DFT results

Ti2CSb in R-3m, N substituting for C, 1 in 7 by vdW-DF2 → density of states N(E) averaged over approximately EF ± 0.4 eV 0.839 states/eV per atom
Cr1 W3 in #225 by DFT-PBEsol → density of states N(E) averaged over approximately EF ± 0.2 eV 0.530 states/eV per atom, average band velocity magnitude at EF 4.277 10⁵ m/s, polycrystalline shear modulus in the Voigt-Reuss-Hill approximation 144.6 GPa, polycrystalline Young's modulus (Hill) 375.0 GPa, stiffness matrix element C11 528.8 GPa, stiffness matrix element C12 197.4 GPa
Li2WO4-IV in C2/c by DFT-HSE06 → calculated band gap 5.27 eV; vs experimental value: Li2WO4 (R-3): optical gap 4.1 eV (direct allowed Tauc fit, UV-Vis Kubelka-Munk Tauc plot)
BaZn2InSn, (100) film, about 9 Å thick (on the ordered crystal's own axes), with Ga for the outermost In by DFT-PBEsol → ⟨dNN⟩ 2.834 Å, thickness d from the bottommost to the topmost atom 7.241 Å, separation between a replacement atom and the closest atom in the rest of the thin film 2.590 Å
Mo5 Nb6 Pt1 in #12 by DFT-HSE06 → density of states N(E) averaged over approximately EF ± 0.4 eV 0.435 states/eV per atom
Cd4 Hg3 S5 Se2 in #8, Cl substitutional on Se (Cl_Se) (next to 3 Cd and 1 Hg), on 1 of 6 sublattice sites by PET-MAD-S 1.6 (machine-learned potential) → substitutional energy -0.62 eV
Ca5 Mg1 S1 Te5 in #8 by DFT-r2SCAN → ΔHf -1.81 eV per atom
Cu1 Gd1 Ge1 (112̄0) in #194, thickness t = 4.2 Å by PBEsol+SOC → E_surf 1.48 J m⁻²